Calculated properties

Calculations on an O vacancy near the interface of SiO2 on both polar faces of 4H-SiC (depth 2.5 Å in a-SiO2 from interface 2 with the C face (000-1) of 4H-SiC, site with 2 Si neighbours) with HSE06 (remark: one site in one model; this method missed its lab check) yield a +2/0 trap level above the valence band edge of 4H-SiC of 0.43 eV, a +2/0 transition level below the CBM of 4H-SiC of 2.70 eV, a (+2/0) charge transition level above the VBM of amorphous SiO2 of 2.69 eV and an Ec − E(+2/0), amorphous SiO2 of 4.78 eV.